1. reaction Ir(hfac)(CO)2* → Ir(hfac)(CO)* + CO* on Ir(111) precovered with 1.2 hfac per nm², 1.61 nm² cell, hfac: hexafluoroacetylacetonate: r²SCAN+rVV10//rev-vdW-DF2 (remark: the same calculation in rev-vdW-DF2 missed its lab check on clean surfaces' barriers) forward activation barrier from the adsorbed reactant 0.17 eV, E$_{TS}$ − E(gas-phase reactant) -3.35 eV, change in transition-state energy from the clean surface, with both energies relative to the gas -0.01 eV
2. reaction Rh(Me-amd)(CO)2* → Rh(CH3NC(CH3)NCH2)(CO)2* + H* on Rh(111) precovered with 10.2 H per nm², 1.57 nm² cell, Me-amd: N,N'-dimethylacetamidinate: r²SCAN+rVV10//rev-vdW-DF2 (remark: the same calculation in rev-vdW-DF2 missed its lab check on clean surfaces' barriers; a ligand is bound by another atom than usual; the slab's lower magnetic state isn't used) forward activation barrier from the adsorbed reactant 0.89 eV
3. RuF5* → RuF4* + F* on Ru(0001) already carrying 13.8 × 10¹⁴ Al adatoms/cm², A = 1.02 nm²: r²SCAN+rVV10//rev-vdW-DF2 (remark: the same calculation in rev-vdW-DF2 missed its lab check on clean surfaces' barriers; an adsorbed state may be short-lived; it may split as it lands; further bonds break past the saddle) forward activation barrier from the adsorbed reactant 0.10 eV
4. reaction Al(EtCp)I* → Al(EtCp)* + I* on Al-terminated NiAl(100): r²SCAN+rVV10//rev-vdW-DF2 (remark: the same calculation in rev-vdW-DF2 missed its lab check; an adsorbate's ring lies on the surface, and has nearly left its metal; close to its periodic image, so may depend on the cell's size) forward activation barrier from the adsorbed reactant 0.15 eV
5. reaction MoHCp(CO)3* → MoCp(CO)3* + H* on Mo(110) precovered with 1.7 (Cp) per nm², slab cell with a surface area of 1.75 nm²: rev-vdW-DF2 (remark: this method missed its lab check on clean surfaces' barriers; an adsorbed state may be short-lived; it may split as it lands) forward activation barrier from the adsorbed reactant 0.00 eV
6. the reaction cyclo[C(CH3)(SiCl3)CHCHCHCH]* → (MeCp)* + SiCl3* on Si-terminated ZrSi2(021) (axes c < a < b): RPBE//rev-vdW-DF2 (remark: further bonds break past the saddle; the reactant is unbound in this method, so this means little) forward activation barrier from the adsorbed reactant 1.16 eV
7. CH$_3$NC(CH$_3$)NCH$_2$(ads) → CH$_3$NC(CH$_2$)NCH$_2$(ads) + H(ads) on Al/Cu-terminated η2-CuAl(001) in the b < c < a axis setting: rev-vdW-DF2 (remark: this method missed its lab check) forward activation barrier from the adsorbed reactant 1.50 eV, E$_{TS}$ − E(gas-phase reactant) -2.12 eV
8. the reaction RuO(OH)* → RuO* + OH* on Al/Ru-terminated RuAl(110): rev-vdW-DF2 (remark: this method missed its lab check) forward activation barrier from the adsorbed reactant 0.60 eV